Computed values

PBEsol run on W₃MoO₁₂ (Pmm2), +3% uniaxial strain along [010], other dimensions held finished: mean distance to the nearest neighbour = 1.833 Å, shortest distance from O to its first shell of neighbours = 1.717 Å, longest distance from O to its first shell of neighbours = 1.919 Å
LDA run on Ta₂NbSi₆ (C222), +2.4% uniaxial strain along [010] finished: density of states within about 0.2 eV of the Fermi level = 0.342 states/eV per atom
PBE run on SnGeBi4Se8, sheet, +0.5% biaxial strain in its plane finished: energy relative to the unstrained cell = 0.299 meV/atom, mean in-plane stress, positive in tension = 0.522 N/m
PBEsol run on Ta₃VO₁₀ (Pm) finished: hole mass (harmonic mean over directions) = 2.146 m_e
PBEsol run on B2 FeAl finished: net moment = 0.35 μB per atom
PBE run on MgHgS₂ (P-4m2) finished: bulk modulus = 53 GPa
rev-vdW-DF2 run on Pt₃TeSe₅ (P31m), -3% uniaxial strain along [11-20] finished: lattice constant a = 6.644 Å, lattice constant c = 5.126 Å, density = 9.587 g/cm³, mean distance to the nearest neighbour = 2.542 Å, shortest distance from Se to its first shell of neighbours = 2.522 Å, longest distance from Se to its first shell of neighbours = 2.564 Å
r2SCAN run on Al₃As₂Sb (Cm) finished: volume = 25.0 Å³ per atom